Ce:HfO2 in the antipolar Pbca phase, 6.25 cation% Ce, film constrained in plane to the (111) net of the polar phase, biaxially strained by -2%, own lowest-energy orientation, alloy modeled by one Hf30Ce2O64 SQS
functional: r2SCAN+rVV10
crystal volume per cation-sublattice site: 32.67 Å3
average in-plane normal stress, (σ1 + σ2)/2, tension positive: -8.3 GPa

O_Si defect 1.4 Å beneath the Si-terminated MnP-type RhSi(011) surface, b < a < c setting, O relaxes off-site
functional: r2SCAN+rVV10 on rescaled rev-vdW-DF2 geometries
remark: the same calculation in rev-vdW-DF2 missed its lab check on pure metals
incorporation energy of O in place of Si (vs. gaseous H2O less H2 for O, crystalline Si for the removed atom): 2.83 eV
solute segregation energy (zero at the corresponding site 4.2 Å deep, negative where this site is more stable): -1.11 eV

a-InGaZnO4 model prepared by cooling at 270 K/ps, Ga atom (bonded to 4 O; 3.50 Å from the defect) at an O vacancy (charge +2; the missing O was bonded to 2 In and 1 Zn; nearest metals Zn at 2.0 Å, In at 2.0 Å, In at 2.6 Å, Ga at 3.1 Å and Ga at 3.2 Å)
functional: HSE06 on r2SCAN geometries
remark: such values missed their lab check; a learned potential made the glass
⁷¹Ga quadrupole coupling constant (C_Q): 20.6 MHz

diffusion of the Al self-interstitial along the Σ7 (321)[-111] symmetric tilt grain boundary in CsCl-type NiAl
functional: PBEsol
remark: not checked against measurements; a path might leave an antisite behind; may depend on the cell's width; the defect's lowest form includes an antisite, and might come apart
lowest activation energy for migration along the boundary minus that in the bulk: 0.69 eV
migration barrier in the easiest direction minus the bulk's, plus the segregation energy: -3.23 eV